Simulation summary

At the r2SCAN with HSE06 band edges level, the V3Rh/GaP(001) interface (remark: this method failed its lab check) shows an electron Schottky barrier of 1.34 eV and a hole Schottky barrier of 0.89 eV.

At the r2SCAN+rVV10 level, monolayer antimonene on graphite shows an energy per unit area to separate the interface into unrelaxed slabs of 0.250 J/m², a sheet-to-surface distance of 3.683 Å, a work function Φ of the contact of 4.310 eV and a vacuum level change (sheet-covered minus bare surface) of 0.326 eV.

According to HSE06 + SOC, Hg0.125Mg0.875Se0.625Te0.375/Hg0.4375Cd0.5625Se0.75Te0.25 on CdSe(001) has a conduction band lineup (Hg0.4375Cd0.5625Se0.75Te0.25 measured from Hg0.125Mg0.875Se0.625Te0.375) of -1.230 eV, a valence band lineup (Hg0.125Mg0.875Se0.625Te0.375 measured from Hg0.4375Cd0.5625Se0.75Te0.25) of -0.570 eV, a computed band gap of Hg0.125Mg0.875Se0.625Te0.375 of 2.209 eV and a computed band gap of Hg0.4375Cd0.5625Se0.75Te0.25 of 0.409 eV.

At the r2SCAN with HSE06 band edges level, the MgCu2/CdZnTe2(001) interface (remark: this method failed its lab check) shows an electron Schottky barrier of 0.64 eV and a hole Schottky barrier of 0.84 eV.

At the r2SCAN+rVV10 level, the Sr(111)/PtSi(011) (MnP type) interface (remark: this method failed its lab check) shows a work of separation of 2.51 J/m² and a Young's contact angle of 0 degrees.

According to r2SCAN+rVV10 with HSE06 band edges, monoclinic Te2O5(001) contacted by hexagonal AlB2(0001) (remark: this method failed a lab check: a barrier's change between two metals on one substrate) has an electron Schottky barrier of 0.32 eV and a hole Schottky barrier of 3.01 eV.

At the HSE06 + SOC level, Si0.875Sn0.125/Ge on Ge(110) shows a conduction band lineup (Ge measured from Si0.875Sn0.125) of 0.307 eV, a valence band lineup (Si0.875Sn0.125 measured from Ge) of -0.408 eV, a computed band gap of Si0.875Sn0.125 of 0.817 eV and a computed band gap of Ge of 0.716 eV.

At the r2SCAN level, a substitutional Mn impurity (Al or Ga site) at the Al0.5Ga0.5As/GaAs(001) interface (areal density 1.56 × 10¹⁴ cm⁻²) shows an E_rel (Ga site, GaAs interior, main interface site = 0) of -0.02 eV, an energy change on moving the impurity from the main interface site to the gallium site in the eighth atomic layer of GaAs of -0.02 eV, a total energy with the impurity replacing Ga in the fourth atomic layer of GaAs minus that with it at the main interface site of 0.00 eV, a substitutional impurity energy on the gallium site in the second atomic plane of GaAs, referenced to the principal interface site of 0.01 eV, a relative energy when substituting for Ga in the first Al0.5Ga0.5As atomic layer (main interface site = 0) of 0.02 eV and a relative energy when substituting for Al in the first Al0.5Ga0.5As atomic layer (main interface site = 0) of 0.01 eV.

According to r2SCAN+rVV10, Pm-3m YZn(110) on Pm-3m Ca3BiN(110) (remark: this method failed a lab check: work of separation) has a work of separation of 1.09 J/m².

At the r2SCAN+rVV10 with HSE06 band edges level, Cmcm Pd3Te2(010) on F-43m TiNiSn(110) (remark: this method failed a lab check: a barrier's change between two metals on one substrate) shows an electron Schottky barrier of 0.00 eV and a hole Schottky barrier of 0.60 eV.

According to HSE06 + SOC, Al0.9375Ga0.0625As/In0.5625Ga0.4375P on GaAs(001) has a conduction band lineup (In0.5625Ga0.4375P measured from Al0.9375Ga0.0625As) of -0.057 eV, a valence band lineup (Al0.9375Ga0.0625As measured from In0.5625Ga0.4375P) of -0.076 eV, a computed band gap of Al0.9375Ga0.0625As of 1.968 eV and a computed band gap of In0.5625Ga0.4375P of 1.835 eV.

At the r2SCAN level, crystalline Pd3W on top of a-HfO2, with 7 O/nm² at the interface (remark: a learned potential made the glass; this method failed its lab check) shows an eWF of 6.102 eV.

At the r2SCAN level, the Ti5Si3/Si(001) interface, with Ge segregation shows an interfacial energy of 0.94 J/m².

According to r2SCAN, the ScCu/AlGaAs2(001) interface has an interfacial energy of -0.48 J/m².

At the dielectric-dependent PBE0 level, amorphous Ga0.6Pr0.4O0.91N0.39 on GaN (remark: a learned potential made the glass; 4f levels left out) shows a computed band gap of the dielectric of 3.807 eV.

At the r2SCAN level, largely disordered AlZr on top of a-Al2O3, with 7 O/nm² at the interface (remark: a learned potential made the glass) shows a workfunction of the detached gate metal of 3.699 eV.